First-principles data

formula & system & theory & remark & Zr 3d5/2 relative binding energy (substrate line set to zero) [eV] \\
\hline
clean monoclinic ZrO$_{2}$(-111) surface & surface Zr atom (bonded to 6 O, and to O of the adsorbate; 1.2 Å below the adsorbate-free surface's top heavy atom) beside reacted H2O (split into OH (on Zr) and H (on O)), surface coverage 0.75 nm⁻² & PBEsol ΔSCF on r2SCAN+rVV10 geometries & its lab check passed, but had no case like this; other products may be lower; less sure for a transition metal in a compound & -0.16 \\